## K2Sn4Se5S3 (P1)
HSE06 results
energy of mixing from KSn2Se4 and KSn2S4 in the Cm structure: 2.914 meV/atom